[r²SCAN+rVV10] RbReCl4 (space group Cmcm, #63): electron density of states mass = 6.6 m_e, effective density of conduction states at 300 K = 4.2e+20 per cm³, distance to the next conduction band = 0.00 eV, hole mass = 4.2 m_e, hole density of states mass = 3.9 m_e, effective density of valence states at 300 K = 2e+20 per cm³
[r²SCAN+rVV10] RbPuSnS3 (space group P21/m): sizes of spin moments (with spin-orbit coupling, Pu) = 4.52 μB, net spin moment (with spin-orbit coupling) = 4.84 μB per formula unit
[r2SCAN meta-GGA] Ag4SbSe (space group P4/mmm, #123): plasma frequency = 3.66 eV, rms Fermi velocity = 8.30 ×10⁵ m/s, resistivity times mean free path = 31.2 ×10⁻¹⁶ Ω m², lowest plasma frequency = 1.92 eV, highest plasma frequency = 4.27 eV, resistivity times mean free path along best axis = 23.1 ×10⁻¹⁶ Ω m²
[r²SCAN+rVV10] Ba2CdSbP (space group P21/m): distance to the next valence band = 0.48 eV
[r²SCAN shifted to the HSE06 gap] CdZn3Se4 (space group P-43m): direct absorption at 589 nm = 0.52 per μm, efficiency of an ideal solar cell 0.5 μm thick by direct absorption = 19.5 %
[HSE06 hybrid DFT] Cs4UO5 (space group I4/m, #87): computed band gap = 3.81 eV
[r2SCAN meta-GGA] Mg2Ru5AlP2 (space group P4/mbm, #127): shear modulus = 95.5 GPa, Young's modulus = 245 GPa, Poisson ratio = 0.28, density = 7.50 g/cm³, hydrostatic bulk modulus = 186 GPa, universal anisotropy index = 0.09
[r2SCAN meta-GGA] Hf6RhIn2 (space group P-62m, #189): permittivity at 633 nm (ε1) = 2.6, permittivity at 633 nm (ε2) = 18
[r²SCAN+rVV10] ordered SrSe0.5S0.5 (space group R-3m, #166): hole mass (in the ab plane) = 0.82 m_e, hole mass (along c) = 1.0 m_e
[r²SCAN+rVV10] NaBaTbBr6 (space group P-31c, #163): nearest neighbours (Tb–Br) = 2.80 Å, nearest neighbours (Na–Br) = 2.91 Å, nearest neighbours (Ba–Br) = 3.21 Å
[r²SCAN+rVV10] KSrScBr6 (space group P-31c, #163): mean Bader basin volume (K) = 22.1 Å³, mean Bader basin volume (Sr) = 19.7 Å³, mean Bader basin volume (Sc) = 10.4 Å³, mean Bader basin volume (Br) = 42.8 Å³
[r²SCAN+U shifted to the HSE06 gap] Na2WF6 (space group P42/mnm, #136): refractive index at long wavelengths = 1.48, electronic permittivity = 2.20, refractive index at 589 nm = 1.50, birefringence at long wavelengths = 0.012, birefringence at 589 nm = 0.015, onset of direct absorption at 1 per μm = 6.06 eV
[r2SCAN meta-GGA] RbAu4Ga4 (space group I4/m, #87): electrons per atom (filled shells, Rb 4p) = 6.0, band centre from the Fermi level (filled shells, Rb 4p) = -12.11 eV, electrons per atom (filled shells, Au 5d) = 9.6, band centre from the Fermi level (filled shells, Au 5d) = -5.17 eV, electrons per atom (filled shells, Ga 4s) = 1.3, band centre from the Fermi level (filled shells, Ga 4s) = -6.60 eV
[r2SCAN meta-GGA] ZrCu2Zn (space group Fm-3m) (remark: metallic, and in good metals electrons carry most of the heat): electronic thermal conductivity by Wiedemann Franz at 300 K = 36 W/(m K), bulk over shear modulus = 2.77, longitudinal sound speed = 5.02 km/s, transverse sound speed = 2.48 km/s, mean sound speed = 2.78 km/s, Debye temperature = 339 K, minimum lattice thermal conductivity = 0.93 W/(m K)
[r2SCAN meta-GGA] Ag3Sc(AsO4)2 (space group C2/m, #12): distance to the next valence band = 0.53 eV
[r2SCAN meta-GGA] YPd2O4 (space group I41/a, #88): interband ε2 (0.5 eV) = 4.6, interband ε2 (0.75 eV) = 2.9, interband ε2 (1 eV) = 3.0, interband ε2 (1.25 eV) = 3.1, interband ε2 (1.5 eV) = 3.0, interband ε2 (2 eV) = 1.2